Calculations on Au2Ag2SnSb (I4mm) with SOGGA11 yield an E_f of -0.11 eV/atom.

Calculations on SrGa2O4 (Pnma) with hybrid DFT (HSE06) yield an E_f of -2.19 eV/atom.

With DFT (PBEsol), we obtain for Li5GaO4 (P2/m) an E_f of -1.93 eV/atom.

With BLYP, we obtain for VPt (Pm-3m) an E_f of -0.29 eV/atom.